Computed values

compound	system	functional	remark	result
surface reaction MoHF₄_ads → MoF₄_ads + H_ads on single-crystal Mo(110)	-	harmonic transition-state theory on RPBE//rev-vdW-DF2	-	200 °C forward rate constant, log10(k/s⁻¹) 12.2; 300 °C forward rate constant, log10(k/s⁻¹) 12.2; 400 °C forward rate constant, log10(k/s⁻¹) 12.3; log10 of the reverse reaction rate per site in s⁻¹ at unit coverages and 300 °C 8.9
the reaction Co(acac)* → Co(CH3C(O)CHC(CH2)O)* + H* on Co(0001)	acac: acetylacetonate	harmonic transition-state theory on rev-vdW-DF2	this method missed its lab check on barriers	200 °C forward rate constant, log10(k/s⁻¹) 9.1; 300 °C forward rate constant, log10(k/s⁻¹) 9.8; 400 °C forward rate constant, log10(k/s⁻¹) 10.3; log10 of the reverse reaction rate per site in s⁻¹ at unit coverages and 300 °C 5.8
surface decomposition of C₂H₂* to CHC* + H* on the Si termination of tetragonal-phase MoSi₂(112)	-	harmonic transition-state theory on rev-vdW-DF2	this method missed its lab check on barriers	200 °C forward rate constant, log10(k/s⁻¹) 4.3; 300 °C forward rate constant, log10(k/s⁻¹) 5.9; 400 °C forward rate constant, log10(k/s⁻¹) 7.0; log10 of the reverse reaction rate per site in s⁻¹ at unit coverages and 300 °C 2.9; log10 of the fraction of gas-phase collisions with the surface that lead to reaction at 300 °C 0.0
the reaction MoO(NH)Cl3* → MoO(HCl)NCl2* on Mo/N-terminated β-Mo2N(001)	-	harmonic transition-state theory on optB88-vdW//rev-vdW-DF2	the same calculation in rev-vdW-DF2 missed its lab check on barriers; no saddle was found on the path	200 °C forward rate constant, log10(k/s⁻¹) -0.1; 300 °C forward rate constant, log10(k/s⁻¹) 2.5; 400 °C forward rate constant, log10(k/s⁻¹) 4.4
the reaction SiClF* → SiF* + Cl* on Si-terminated NbSi2(10-12)	-	harmonic transition-state theory on r²SCAN+rVV10//rev-vdW-DF2	the same calculation in rev-vdW-DF2 missed its lab check on barriers	200 °C forward rate constant, log10(k/s⁻¹) 9.5; 300 °C forward rate constant, log10(k/s⁻¹) 10.0; 400 °C forward rate constant, log10(k/s⁻¹) 10.4; log10 of the reverse reaction rate per site in s⁻¹ at unit coverages and 300 °C 3.2
the reaction CH3CCH* → CH2CCH* + H* on Al-terminated θ-CuAl2(001)	-	harmonic transition-state theory on r²SCAN+rVV10//rev-vdW-DF2	the same calculation in rev-vdW-DF2 missed its lab check on barriers	200 °C forward rate constant, log10(k/s⁻¹) -0.5; 300 °C forward rate constant, log10(k/s⁻¹) 1.7; 400 °C forward rate constant, log10(k/s⁻¹) 3.3; log10 of the reverse reaction rate per site in s⁻¹ at unit coverages and 300 °C 4.7; log10 of the fraction of gas-phase collisions with the surface that lead to reaction at 300 °C 0.0
NH(a) → H(a) + N(a) dissociation step on the Ru(0001) facet	-	harmonic transition-state theory on r²SCAN+rVV10//rev-vdW-DF2	the same calculation in rev-vdW-DF2 missed its lab check on barriers	200 °C forward rate constant, log10(k/s⁻¹) 3.0; 300 °C forward rate constant, log10(k/s⁻¹) 4.8; 400 °C forward rate constant, log10(k/s⁻¹) 6.1; log10 of the reverse reaction rate per site in s⁻¹ at unit coverages and 300 °C 1.6
Rh(cyclo-CH₂CHCHCHCHCH)* → Rh* + cyclo-CH₂CHCHCHCHCH* on Rh(111)	-	harmonic transition-state theory on rev-vdW-DF2	this method missed its lab check on barriers; DFT didn't follow the whole path	200 °C forward rate constant, log10(k/s⁻¹) 4.4; 300 °C forward rate constant, log10(k/s⁻¹) 5.8; 400 °C forward rate constant, log10(k/s⁻¹) 6.9; log10 of the reverse reaction rate per site in s⁻¹ at unit coverages and 300 °C 5.5
SiH₃OC(CH₃)(CHC(CH₃)(O))* → SiH₂OC(CH₃)(CHC(CH₃)(O))* + H* on Cu(111)	-	harmonic transition-state theory on optB88-vdW//rev-vdW-DF2	the same calculation in rev-vdW-DF2 missed its lab check on barriers; a lower, chelated state may have been missed; it probably has a faster way to split	200 °C forward rate constant, log10(k/s⁻¹) 12.1; 300 °C forward rate constant, log10(k/s⁻¹) 12.1; 400 °C forward rate constant, log10(k/s⁻¹) 12.2
surface dissociation step CCCC(ad) → 2 C2(ad) on Al₃Sc(111), Al/Sc termination	-	harmonic transition-state theory on optB88-vdW//rev-vdW-DF2	the same calculation in rev-vdW-DF2 missed its lab check on barriers	200 °C forward rate constant, log10(k/s⁻¹) 4.6; 300 °C forward rate constant, log10(k/s⁻¹) 6.1; 400 °C forward rate constant, log10(k/s⁻¹) 7.1
the reaction Al(Me-amd)(CH3)* → Al(Me-amd)* + CH3* on Al-terminated RuAl(100)	Me-amd: N,N'-dimethylacetamidinate	harmonic transition-state theory on r²SCAN+rVV10//rev-vdW-DF2	the same calculation in rev-vdW-DF2 missed its lab check on barriers	200 °C forward rate constant, log10(k/s⁻¹) 2.1; 300 °C forward rate constant, log10(k/s⁻¹) 4.1; 400 °C forward rate constant, log10(k/s⁻¹) 5.6; log10 of the reverse reaction rate per site in s⁻¹ at unit coverages and 300 °C 8.6
Ta(CO)₃* dissociation to Ta(CO)₂* + CO* on TaSi₂(101̄2)-Si	-	harmonic transition-state theory on optB88-vdW//rev-vdW-DF2	the same calculation in rev-vdW-DF2 missed its lab check on barriers	200 °C forward rate constant, log10(k/s⁻¹) 8.2; 300 °C forward rate constant, log10(k/s⁻¹) 8.9; 400 °C forward rate constant, log10(k/s⁻¹) 9.4; log10 of the reverse reaction rate per site in s⁻¹ at unit coverages and 300 °C 9.2
the reaction SiF* → F* + Si* on Co/Si-terminated CoSi(100)	-	harmonic transition-state theory on rev-vdW-DF2	this method missed its lab check on barriers	200 °C forward rate constant, log10(k/s⁻¹) 5.3; 300 °C forward rate constant, log10(k/s⁻¹) 6.6; 400 °C forward rate constant, log10(k/s⁻¹) 7.5; log10 of the reverse reaction rate per site in s⁻¹ at unit coverages and 300 °C 7.2
SiI* + H* → HI* + Si* on the Si-terminated IrSi(011) surface (b < a < c)	-	harmonic transition-state theory on r²SCAN+rVV10//rev-vdW-DF2	the same calculation in rev-vdW-DF2 missed its lab check on barriers; an adsorbate has partly split; no saddle, and the path may rise further	200 °C forward rate constant per site at unit coverages, log10(k/s⁻¹) -1.1; 300 °C forward rate constant per site at unit coverages, log10(k/s⁻¹) 1.6; 400 °C forward rate constant per site at unit coverages, log10(k/s⁻¹) 3.5
reaction Ta(NH2)Cp(CO)* → Ta(NH2)(Cp)* + CO* on N-terminated ε-TaN(10-11)	-	harmonic transition-state theory on RPBE//rev-vdW-DF2	-	200 °C forward rate constant, log10(k/s⁻¹) -3.3; 300 °C forward rate constant, log10(k/s⁻¹) -0.4; 400 °C forward rate constant, log10(k/s⁻¹) 1.6; log10 of the reverse reaction rate per site in s⁻¹ at unit coverages and 300 °C 7.7
NH₃(a) + O(a) → NH₂(a) + OH(a) on CsCl-type RuSi(110) (Ru/Si-terminated)	-	harmonic transition-state theory on r²SCAN+rVV10//rev-vdW-DF2	the same calculation in rev-vdW-DF2 missed its lab check on barriers	200 °C forward rate constant per site at unit coverages, log10(k/s⁻¹) 3.1; 300 °C forward rate constant per site at unit coverages, log10(k/s⁻¹) 4.6; 400 °C forward rate constant per site at unit coverages, log10(k/s⁻¹) 5.7; log10 of the reverse reaction rate per site in s⁻¹ at unit coverages and 300 °C 10.5